{"formula": "monoclinic RuAmSr₂O₆", "sg": "P2₁/c", "xc": "r2SCAN", "N(E_F) [per eV per atom]": 0.093}
{"formula": "triclinic C₁₁H₁₀N₂O₅", "sg": "P1̄", "xc": "r²SCAN+rVV10", "modulus of rigidity (G) [GPa]": 5.5, "E [GPa]": 14.7, "Poisson's ratio ν": 0.33, "crystal density [g/cm^3]": 1.60, "hydrostatic bulk modulus [GPa]": 14.0, "universal anisotropy": 3.5}